crystal	space group	method	remark	energy of formation [eV/atom]
LuWN3	C2/c	rSCAN	doubtful: it includes the strain energy of another functional's geometry	-1.19